Q: What does LAK on r2SCAN geometries give for an O atom (bonded to 1 In and 2 Ga; 2.74 Å from the defect) at interstitial H (charge -1; as a hydroxyl; nearest metals Zn at 2.5 Å, In at 2.6 Å, Zn at 2.6 Å, In at 3.0 Å and Zn at 3.0 Å) in amorphous InGaZnO4 of low density (4.75 g/cm³) (remark: such values missed their lab check; a learned potential made the glass; it may ionize in a larger cell; metals trap two of the electrons, and in HSE06 such forms are almost never as stable as charge +1)?
A: The quadrupole coupling C_Q of ¹⁷O is 4.34 MHz.